DFT results

Within r²SCAN+rVV10, non-polar orthorhombic (Pbcn) ZrO2 with S on 3.12% of the anion sites (fully relaxed Zr₃₂O₆₂S₂ supercell) (remark: not checked against measurements) is found to have a relative energy with respect to the ferroelectric Pca2_1 phase of 77.7 meV per formula unit.